According to r2SCAN, an O atom (bonded to 3 In; 3.44 Å from the defect) at interstitial H (charge +1; as a hydroxyl; nearest metals Ga at 2.4 Å, In at 2.6 Å, In at 2.9 Å, In at 3.1 Å and In at 3.3 Å) in amorphous In-Ga-Zn oxide (In:Ga:Zn = 10:1:1) (remark: such values missed their lab check; a learned potential made the glass; includes a lasting rearrangement of the glass) has a nuclear quadrupole coupling constant C_Q of ¹⁷O of 5.33 MHz and an electric field gradient asymmetry parameter of 0.26.
According to RPBE ΔSCF on r2SCAN+rVV10 geometries, a Si atom (bonded to 4 O, and to Ru of the surface) of intact adsorbed Si(OEt)4 on bare (110) face of RuAl (surface coverage 1.00 nm⁻²) (remark: not checked against measurements; at best metastable, as a reacted form is lower) has a core-level Si 2p3/2 binding-energy shift (relative to Si bonded to 4 O in gaseous Si(OEt)4, after adding the adsorbate-free surface's work function) of -1.49 eV.
At the r2SCAN+rVV10 level, GeCl₄ adsorbate on a clean TiSi₂(001) substrate (C54 phase) (coverage 0.64 per nm², reacted: split into Ge (on Si) and 4 × Cl (on Ti), 4 Ge-Cl bonds opened) (remark: the thin slab distorts; the surface is metastable, as it has a lower form) shows a shortest Ge(adsorbate)-Si(surface) bond length of 2.48 angstrom and a shortest Cl(adsorbate)-Ti(surface) bond length of 2.25 angstrom.
According to LDA, Ruddlesden-Popper-type Sr₂ZrO₄ ((001) film, +2% epitaxial strain, P42/ncm phase, ideal RP cell axes, a ≤ b) (remark: the same calculation in PBEsol on the r2SCAN+rVV10 structure missed its lab check) has a high-frequency dielectric constant along a of 4.21, a b-axis optical permittivity of 4.21 and an ε^∞_cc of 4.14.
At the r2SCAN level, interstitial Co in monoclinic HfO2 (space group P21/c) (net spin 2 μB at charge +1 and 1 μB at charge 0, in a metastable form at charge 0) shows a generalized coordinate change ΔQ, charge states +1/0 of 4.31 amu^½ Å and a max. atomic displacement, +1/0 of 0.42 angstrom.
According to B2GP-PLYP-D3(BJ)//ωB97X-D3(BJ), electron-attachment-induced dissociation of gaseous PdO into O⁻ and a neutral palladium atom (remark: not checked against measurements) has a thermochemical onset at 0 K of 0.68 eV.
According to PBEsol, perovskite-type SrTiO₃ in which barium replaces 1 of the strontium atoms in 4 formula units (stress-free, space group Pm, pseudocubic axes a ≤ b ≤ c, single domain at 0 K and fixed strain) (remark: the same calculation in r2SCAN+rVV10 missed its lab check; a lower form of the perovskite cell exists; functionals disagree over twofold along one direction; the cell is polar, so this may be a frozen ferroelectric's response; omits the quantum motion that keeps real SrTiO3 non-polar) has a Tr(ε_static)/3 of 224, a static dielectric constant ε0 in the a direction of 383, a b-axis static dielectric constant of 144 and a static k value in the c direction of 144.
At the HISS level, an ordinary near-interface As–As bond in Al₂O₃/In₀.₅Ga₀.₅As(001) (As-terminated substrate) (1.2 Å into the In0.5Ga0.5As from interface 1, the upper As-terminated (001) face of In0.5Ga0.5As against Al2O3, total charge 0, reaction: among the atoms of As-As + H2, a step that breaks As-As and H-H and forms As-H and As-H) (remark: one path at one site in one model; a more direct path may be much lower; not checked against measurements) shows an ETS − EIS of 1.14 eV and a reverse reaction barrier of 0.82 eV.
According to HSE06, N on O's site in amorphous InGaZnO4 (at an O site originally bonded to Ga at 1.93 Å, Zn at 1.95 Å, Ga at 1.97 Å, Fermi level at the conduction band minimum, against ½N2 and ½O2) (remark: a learned potential made the glass; not checked against measurements, and a related check on crystals missed; a single hole may be bound too weakly; one site in one model) has a defect formation energy, q = 0 of 4.41 eV.
According to r2SCAN with half a core hole, an O atom (neighbours Ga at 1.83 Å (which has 4 O), Ga at 2.06 Å (5 O), In at 2.07 Å (5 O)) in amorphous multicomponent oxide with In, Ga and Zn cations in a mole ratio of 3:1:1 (pristine, quenched model 3, 1 eV broadening, energies calibrated against the measured ZnO peak) (remark: not checked against measurements; a learned potential made the glass) has an absolute height of the 1st of 3 peaks in the oxygen K-edge absorption spectrum of 0.81 Mb, a X-ray absorption cross-section σ at the 2nd of 3 O K-edge peaks of 1.11 Mb and an O K-edge NEXAFS cross section at the 3rd of 3 maxima of 0.48 Mb.
At the PBEsol ΔSCF on r2SCAN geometries level, an O atom (bonded to 1 Al at 1.74 Å and 3 W at 2.03 to 2.41 Å; 1.2 Å outside the electrode's outer plane) in a stack of amorphous Al2O3 between W(110) electrodes with 6.2 more O per nm² (remark: atoms' shifts narrowly missed their lab check; one small model of the interface; the stack has a lower, rebuilt form; the oxide's binding energies are probably too high) shows an O 1s BE (vs. EF, calibrated to one measured line) of 531.64 eV.
According to DD-RSH-CAM, Zr incorporated on the Al sublattice in monoclinic scandium aluminum nitride ScAl₇N₈ (space group Cm, monoclinic) (ordered alloy, Wyckoff position 2a, coordinated by 4 N at an average distance of 1.91 Å) (remark: this method missed its lab check on levels) has a zero-phonon line for hole capture in charge state 0 of 4.85 eV, a reorganization energy for hole capture by the q = 0 defect of 0.87 eV, a mean phonon energy Eph for capture of a hole by the 0 charge state of 74 meV, a HR factor S, lower limit (h⁺ capture, charge state 0) of 11.6, a classical nonradiative hole-trapping barrier (defect charge 0 before capture) of 4.59 eV and a free-to-bound emission peak (radiative hole capture, initial q = 0) of 3.99 eV.
According to transition-state theory on r2SCAN+rVV10, the reaction Ru(dmbd)(CO)3 → Ru(dmbd)(CO)2* + CO* (Ru(dmbd)(CO)3 = tricarbonyl(2,3-dimethylbutadiene)ruthenium) at a full inhibitor layer of trimethoxy(propyl)silane (bound by Si(nPr)(OMe)3 → SiC6H15O3* + ½ H2; 1.9 per nm²) on clean ruthenium (0001) surface (1.57 nm² supercell, gas pressure 10 Pa) (remark: not checked against measurements; from a constrained structure, not a true saddle; the inhibitors move aside, over an unknown barrier; the top may be a constrained point on the way into the layer; with estimated vibrations) has a log10 of the attempt frequency for reaction from the adsorbed state in s⁻¹ at 250 °C of 12.1 and a log10[k(250 °C)/s⁻¹] for the adsorbed precursor state reacting of -13.4.
At the HSE06 on r2SCAN+rVV10 geometries level, an antiparallel bilayer of SnS2 in AbC AcB stacking (at +2% biaxial strain, sites lettered from the bottom, anions in capitals) (remark: not checked against measurements) shows a site-averaged interlayer electrostatic potential difference φ_upper − φ_lower of 8.1 mV.
At the r2SCAN ΔSCF on r2SCAN+rVV10 geometries level, a surface Mo atom (bonded to O and 10 Mo, and to O of the adsorbate; 1.1 Å below the adsorbate-free surface's top heavy atom; one of 3 alike) beside intact adsorbed RuO4 on Mo(110), with half a layer of O in threefold hollows (2×1) (coverage 0.89 per nm²) (remark: its lab check passed, but had no case like this; partly dissociated, with a bond stretched by over 18%; at best metastable, as a reacted form is lower; a bond of the surface opens) shows a Mo 3d5/2 BE (vs. EF, one-point calibration to experiment) of 228.25 eV, a Mo 3d5/2 core-level shift with respect to the substrate line of 0.35 eV, an initial-state component of the Mo 3d5/2 binding energy shift with respect to the substrate line of 0.51 eV and a final-state component of the Mo 3d5/2 CLS (referenced to the substrate line) of -0.16 eV.
At the PBE0-D3(BJ)//ωB97X-D3(BJ) level, the gas-phase dissociative electron attachment e⁻ + NiMe → Ni + CH3⁻ (remark: not checked against measurements; the double hybrid and the other functionals disagree) shows a thermochemical onset at 0 K of 2.48 eV.